Calculated properties

At the SevenNet-0 (machine-learned potential) level, Bi at the Te position in orthorhombic ordered Hg0.5Zn0.5Se0.5Te0.5 (Pmm2, #25) (site fraction 1/8) shows an energy of substitution of 0.8 eV.

According to PBE, Pb substituting for Ti in a sheet of Ti2Cl3Br3 (1 in 8) (remark: doubtful) has a work function φ of 5.3 eV.